Within r²SCAN, LaCoSi2 (space group Cmcm) is found to have a density of 5.89 g/cm³, an energy above competing phases of 26 meV/atom, a cohesive energy of 5.18 eV/atom and a states at Fermi level of 0.49 per eV per atom. Within r²SCAN, spinel CdAl2S4 (space group Fd-3m) is found to have a magnetic moment of 0.00 μB per atom. Within PBE, ScAlSi (space group Cmcm) is found to have a density of 3.19 g/cm³, an energy above competing phases of 10 meV/atom, a cohesive energy of 4.62 eV/atom and a states at Fermi level of 0.33 per eV per atom. Within a learned potential (on structures that it relaxed and DFT didn't), cubic Na3SbS4 (ion: Na, by: vacancy, directions: 1) is found to have a migration barrier for Na by vacancies along the easiest path, by a learned potential of 0.07 eV.